Computed values

Crystal, Space group, System, Theory, Remark, ω_max(Γ) [cm⁻¹]
Au₉Zn₂, "C2/m, #12", -, MACE-MPA-0 (machine-learned potential), without LO-TO splitting, 129
Al₄ZrTiO₁₀, "Amm2, #38", -, rigid-ion Morse (force field), without LO-TO splitting, 1066
RhCo₂Pt₂, "C2/m, #12", -, MACE-MPA-0 (machine-learned potential), without LO-TO splitting, 201
Li3NbSeTe3, R3m, -, r2SCAN, without LO-TO splitting, 384
WNi₈, "I4/mmm, #139", -, MACE-MPA-0 (machine-learned potential), without LO-TO splitting, 255
Ba2RuAu, R3m, -, PET-OMat-S (machine-learned potential), without LO-TO splitting, 169
Ag₆Cu, "R3̄, #148", -, EAM (force field), without LO-TO splitting, 170
Y₆ScAlN₈, "P2/m, #10", -, SevenNet-l3i5 (machine-learned potential), without LO-TO splitting, 587
UFe₃B₂, "P6/mmm, #191", -, r2SCAN, without LO-TO splitting, 689
Ti₂NbRuN₄, "P6̄m2, #187", -, PET-OMat-S (machine-learned potential), without LO-TO splitting, 588
Ta₂Pt₂GeSi, "Pmc2₁, #26", -, MACE-MPA-0 (machine-learned potential), without LO-TO splitting, 397
Ni₂Co₄Al₃, "P3̄m1, #164", -, PBEsol, without LO-TO splitting, 400
C8H8Br4, P21/c, at 0.5 GPa, rVV10, without LO-TO splitting, 3033
Ba2Ag2S2Se, C2/m, -, MACE-MPA-0+D3(BJ) (machine-learned potential), without LO-TO splitting, 237
W₂Co₂Ni₃, "Cmmm, #65", -, SevenNet-0 (machine-learned potential), without LO-TO splitting, 323
Zr4Cd, C2/m, -, PET-OMat-S (machine-learned potential), without LO-TO splitting, 172